Computed values

Within WC, Mo4AlS8 in F-43m (remark: doubtful: it includes the strain energy of another functional's geometry) is found to have a formation energy per atom of -0.99 eV atom⁻¹.
Within DFT (PBE), BaSrHfZrO₆ in Pmmm, orthorhombic is found to have a formation energy per atom of -3.34 eV atom⁻¹.
Within RPBE, Ba₂HfZrTe₆ in P3̄m1, trigonal (remark: doubtful: it includes the strain energy of another functional's geometry) is found to have a formation energy per atom of -1.15 eV atom⁻¹.
Cs₄NBr in P4̄3m, cubic was studied in DFT (PBEsol), where its formation energy per atom equals -0.19 eV atom⁻¹.
Within DFT-LDA, Ni₄SiGe₃ in Pmn2₁, orthorhombic is found to have a formation energy per atom of -0.36 eV atom⁻¹.
Within MACE-MPA-0 (machine-learned potential), CaHfCd₄Sb₄ in P2/m, monoclinic (remark: doubtful: it relaxed to a cell whose proportions differ from the given one's by over 8%) is found to have a formation energy per atom of -0.22 eV atom⁻¹.
Within r2SCAN+D3(BJ), TiMoS2Te2 in P3m1 is found to have a formation energy per atom of -0.84 eV atom⁻¹.
NbZr₃O₈ in Pmmm, orthorhombic was studied in DFT (PBE) (remark: doubtful: it includes the strain energy of another functional's geometry), where its formation energy per atom equals -3.07 eV atom⁻¹.
Within WC, Sr2Zr2O3Te3 in Pmmm (remark: doubtful: it includes the strain energy of another functional's geometry) is found to have a formation energy per atom of -1.75 eV atom⁻¹.
BaCaMg4As4 in P2/m was studied in DFT (PBEsol), where its formation energy per atom equals -0.92 eV atom⁻¹.
MgZn2O3 in C222 was studied in RPBE (remark: doubtful: it includes the strain energy of another functional's geometry), where its formation energy per atom equals -1.68 eV atom⁻¹.
HgZn₃S₃Se in P3m1, trigonal was studied in DFT (PBEsol), where its formation energy per atom equals -0.61 eV atom⁻¹.
Sc2Bi2AsCl in P3m1 was studied in r2SCAN+D3(BJ), where its formation energy per atom equals -0.72 eV atom⁻¹.
CSi3O8 in C2 was studied in DFT (PBE), where its formation energy per atom equals -2.28 eV atom⁻¹.
Within PET-OMat-S (machine-learned potential), Ni₄Al₂BiSb in Pm, monoclinic is found to have a formation energy per atom of -0.23 eV atom⁻¹.
TaNbN₂ in P3m1, trigonal was studied in DFT (PBEsol), where its formation energy per atom equals -0.92 eV atom⁻¹.
Sn4Pb9Si3 in P3m1 was studied in MS2 (remark: doubtful: it includes the strain energy of another functional's geometry), where its formation energy per atom equals 0.37 eV atom⁻¹.
Within r2SCAN+D3(BJ), Ga4SeS3 in Pm (remark: doubtful: it includes the strain energy of another functional's geometry) is found to have a formation energy per atom of -0.72 eV atom⁻¹.
Within r2SCAN meta-GGA, Li3TlTe3 in Pm-3m (remark: doubtful: it includes the strain energy of another functional's geometry) is found to have a formation energy per atom of -0.61 eV atom⁻¹.
Within PBEsol+D3, Cd5HgS5Se in P31m is found to have a formation energy per atom of -0.62 eV atom⁻¹.
AlB₅P₆ in P6̄2m, hexagonal was studied in rVV10, where its formation energy per atom equals 0.03 eV atom⁻¹.
Within DFT (PBE), Na₄In₂SbAs in P4/mmm, tetragonal (remark: doubtful: it includes the strain energy of another functional's geometry) is found to have a formation energy per atom of -0.18 eV atom⁻¹.
V₂SnSiO₈ in Imm2, orthorhombic was studied in DFT (PBEsol), where its formation energy per atom equals -2.29 eV atom⁻¹.
CeRhHg₂In₃ in P4̄m2, tetragonal was studied in revTPSS (remark: doubtful: it includes the strain energy of another functional's geometry), where its formation energy per atom equals -0.35 eV atom⁻¹.
Within DFT (PBE), YScN₂ in C2/m, monoclinic (remark: doubtful: it includes the strain energy of another functional's geometry) is found to have a formation energy per atom of -1.74 eV atom⁻¹.
In3Al3N4P2 in Cm was studied in LAK (remark: doubtful: it includes the strain energy of another functional's geometry), where its formation energy per atom equals -0.51 eV atom⁻¹.
ZrNbO4 in P21 was studied in DFT (PBEsol), where its formation energy per atom equals -3.04 eV atom⁻¹.
Ru₃Co₅Si₈ in Cm, monoclinic was studied in MACE-MPA-0 (machine-learned potential), where its formation energy per atom equals -0.52 eV atom⁻¹.
Within PBE+D3(BJ), LiAsBr₄ in C2/m, monoclinic is found to have a formation energy per atom of -1.01 eV atom⁻¹.
Within DFT (PBE), CuAlSiSe₄ in Aem2, orthorhombic is found to have a formation energy per atom of -0.43 eV atom⁻¹.
GaCu3 in Pm-3m was studied in MACE-MPA-0 (machine-learned potential), where its formation energy per atom equals -0.10 eV atom⁻¹.
Within DFT-LDA, Mg₇PbSe₆Te₂ in Amm2, orthorhombic is found to have a formation energy per atom of -1.00 eV atom⁻¹.